Simulation summary

Compound; Symmetry; System; Method; Result
Ti4SnC2Se (11-20) surface; P-6m2; 8.0 Å film; HSE06; N(E) within ~0.2 eV of EF 0.334 states/eV per atom
Zr3Ru2Si4 (0 1 0) surface; C2/m; 4.0 Å film; PBEsol; N(E) within ~0.2 eV of EF 0.846 states/eV per atom
AlY (1 1 0) surface; Pm-3m; 7.6 Å film; LDA; N(E) within ~0.2 eV of EF 1.113 states/eV per atom
HfTiCu; -; (110)-oriented slab, about 11 Å thick, with Au for the outermost Cu; r²SCAN; "N(E) within ~0.2 eV of EF 0.626 states/eV per atom; near-EF spin polarization 8.03 %; highest spin magnetic moment among all atomic sites 1.103 Bohr magnetons"